[r²SCAN] KCuCoS2 (I-4m2, No. 119): misfit strain for the best symmetry-preserving match to Ni(001) = 10.2 %, minimum matching area on Ni(001) within 2% lattice mismatch = 30 Å², epitaxial strain on Ni(001) (best simple symmetry-preserving lattice match) = 10.2 %, misfit strain for the best simple lattice match to Ni(001) = 10.2 %